{"compound": "4H-SiC", "space_group": "P63mc", "system": "S on C's site, 4H polytype, hexagonal (h) C site, charge +2, no free-carrier scattering, 1e20 defects/cm³, averaged over directions", "method": "r2SCAN + T-matrix and Boltzmann transport", "remark": "this method missed its lab check on dopants that give free carriers", "κ_L (300 K, defect mass perturbation only) [W/m·K]": 342}